Calculated properties

crystal	symmetry	theory	density of states at the Fermi level [per eV per atom]
Zn2InGa9	I41/amd	DFT-r2SCAN	0.32
MgRh<sub>2</sub>B	#51	DFT-r2SCAN	0.30
Mg<sub>4</sub>InGa<sub>5</sub>	#123	DFT-r2SCAN	0.34
Sc<sub>6</sub>RuSn<sub>2</sub>	#189	DFT-r2SCAN	0.45
ScHfZn<sub>4</sub>	#47	DFT-r2SCAN	0.63
Zr<sub>2</sub>MnGa<sub>2</sub>	#127	DFT-r2SCAN	0.87
YAu<sub>3</sub>Zn<sub>3</sub>	#148	DFT-r2SCAN	0.27
Y<sub>2</sub>Fe<sub>3</sub>Al	#194	DFT-r2SCAN	0.66
HoSnGe	Cmcm	DFT-r2SCAN	0.39
SrZn<sub>3</sub>As<sub>3</sub>	#176	r2SCAN+rVV10	0.37
Pt<sub>7</sub>In	#225	DFT-r2SCAN	1.21
Ca<sub>8</sub>Mg<sub>2</sub>Zn	#12	DFT-r2SCAN	1.12
Ti<sub>5</sub>NbIn<sub>2</sub>	#139	DFT-r2SCAN	0.72
Ca<sub>3</sub>Mg<sub>2</sub>In<sub>4</sub>	#12	DFT-r2SCAN	0.32
neodymium nickel silicide (NdNi9Si2)	I4_1/amd, tetragonal	DFT-r2SCAN	0.59
ZrCoPdAl	#216	DFT-r2SCAN	0.35
MgHfPd4Zn2	P4/mmm	DFT-r2SCAN	0.43
Ta<sub>4</sub>NbS<sub>8</sub>	#194	DFT-r2SCAN	0.27
LaCoSn<sub>2</sub>	#62	DFT-r2SCAN	0.24
Zr<sub>2</sub>CSb	#194	DFT-r2SCAN	0.50
BiCr<sub>2</sub>WO<sub>8</sub>	#65	r2SCAN+U	0.091
ScPd<sub>7</sub>As<sub>2</sub>	#139	DFT-r2SCAN	0.40
Zr<sub>6</sub>Fe<sub>2</sub>Cu	#71	DFT-r2SCAN	0.78
La<sub>4</sub>Mg<sub>5</sub>Ge<sub>6</sub>	#36	DFT-r2SCAN	0.083